Simulation summary

When SrGa2As2O7 (Pnma) is calculated with derived from HSE06 and from an estimate of the branch point (r2SCAN), the shifted charge neutrality level (CNL) relative to the CBM is -2.396 eV.
When MgIn2GeN4 (I-42m) is calculated with derived from HSE06 and from an estimate of the branch point (r2SCAN), the shifted charge neutrality level (CNL) relative to the CBM is 0.109 eV.
When monoclinic gallium(III) oxide is calculated with derived from HSE06 and from an estimate of the branch point (r2SCAN), the shifted charge neutrality level (CNL) relative to the CBM is -0.48 eV.
When Mg3Ga2Se6 (C2) is calculated with derived from HSE06 and from an estimate of the branch point (r2SCAN), the shifted charge neutrality level (CNL) relative to the CBM is -0.942 eV.
When orthorhombic zinc monoarsenide is calculated with derived from HSE06 and from an estimate of the branch point (r2SCAN), the shifted charge neutrality level (CNL) relative to the CBM is -0.877 eV.
When MgB2O4 (magnesium metaborate) (C2/c) is calculated with derived from HSE06 and from an estimate of the branch point (r2SCAN), the shifted charge neutrality level (CNL) relative to the CBM is -3.848 eV.
When In2AlP3 (Imm2) is calculated with derived from HSE06 and from an estimate of the branch point (r2SCAN+rVV10), the shifted charge neutrality level (CNL) relative to the CBM is -1.391 eV.
When alpha-GaO(OH) (Pnma) is calculated with derived from HSE06 and from an estimate of the branch point (r2SCAN+rVV10), the shifted charge neutrality level (CNL) relative to the CBM is -1.155 eV.
We ran derived from HSE06 and from an estimate of the branch point (r2SCAN+rVV10) on In5P3S3 (Pmm2) and found that its shifted charge neutrality level (CNL) relative to the CBM is -0.832 eV.
We ran derived from HSE06 and from an estimate of the branch point (r2SCAN) on Ruddlesden-Popper Ba2SnO4 (I4/mmm) and found that its shifted charge neutrality level (CNL) relative to the CBM is -1.304 eV.
We ran derived from HSE06 and from an estimate of the branch point (r2SCAN) on BeSnAsP (Cc) and found that its shifted charge neutrality level (CNL) relative to the CBM is -1.122 eV.
When BiGaO3 (Pcca) is calculated with derived from HSE06 and from an estimate of the branch point (r2SCAN), the shifted charge neutrality level (CNL) relative to the CBM is -1.027 eV.